Computed values

## bare, unpassivated (001) surface of the C54 polymorph of TiSi2, C atom (bonded to H, 2 C and Ru, and to Ti of the surface; C-C 1.49 Å, C-Ru 2.23 Å, C-surface Ti 2.39 Å) of intact adsorbed RuCp2, coverage 0.64 per nm²
r2SCAN+rVV10 results
remark: the thin slab distorts; the surface is metastable, as it has a lower form; partly dissociated, with a bond stretched by over 18%
C–H bond length: 1.15 Å
z coordinate relative to the highest non-hydrogen atom of the slab without adsorbate: 2.4 Å

## (0001) face of ruthenium with 25% of its hcp hollows filled by oxygen in a 2×2 superstructure, C atom (in C3H7ClSi; bonded to 3 H and C) of reacted Si(nPr)Cl3 (split into C3H7ClSi (on O and Ru) and 2 × Cl (on Ru)), coverage 0.99 per nm²
r2SCAN+rVV10 results
remark: other products may be lower
C–H bond length: 1.09 Å
d(C–C): 1.52 Å
z coordinate relative to the highest non-hydrogen atom of the slab without adsorbate: 4.3 Å